Compound  Symmetry  Functional  Remark  net spin moment [μB/atom]  measured
PbCl2-type CdF₂  -  HSE06  -  0.00  -
2H-AgFeO2  P63/mmc  r2SCAN+U  -  0.00  -
BeGeF₄  R3, no. 146  HSE06+D3  -  0.00  -
Li₂FeO₃  Fdd2, no. 43  r2SCAN  -  0.17  -
Li₂MgSiO₄  I-42m, no. 121  PBEsol  -  0.00  -
MnAu₄  I4/m, no. 87  r2SCAN  -  0.87  saturation moment per atom = 0.83 μB (Ni4Mo type, 0 K, ordered state)
P  I-43d, no. 220  r2SCAN+rVV10  -  0.00  -
Na₃Fe₂O₅  P-1, no. 2  r2SCAN+U  -  0.00  -
AuSnF8  C2/m  r2SCAN  -  0.00  -
Ca₂Eu₂Sb₂O  I4/mmm, no. 139  PBE  -  2.00  -
EuCd  Pm-3m, no. 221  r2SCAN  -  0.00  -
Fe₃O₄  C2/m, no. 12  r2SCAN+U  -  0.86  Fe3O4 (Fd-3m): saturation moment per atom = 0.586 μB (approximate)
CsCuI2  C2/c  r2SCAN+rVV10  -  0.00  -
L12 ScPt₃  Pm-3m, no. 221  PBE  -  0.00  -
Ba₃InO  Pm-3m, no. 221  r2SCAN+rVV10  -  0.15  -
CsCd₄Sb₃  Cmcm, no. 63  r2SCAN+rVV10  -  0.00  -
Ac2CuO4  I4/mmm  HSE06  -  0.00  -
PdTcBr₆  C2/m, no. 12  r2SCAN+rVV10  -  0.00  -
CuNCl  P-3m1, no. 164  r2SCAN+D3  -  0.00  -
NaZnAuS₂  Pccm, no. 49  r2SCAN+rVV10  -  0.00  -
LiPt₂B₂  I4/mmm, no. 139  r2SCAN  -  0.00  -
CaMg₂P₂  P-3m1, no. 164  HSE06  -  0.00  -
KEu₂BiO  P4/mmm, no. 123  r2SCAN  -  2.80  -
TbErCl₆  P-3, no. 147  r2SCAN  4f moments left out  0.00  -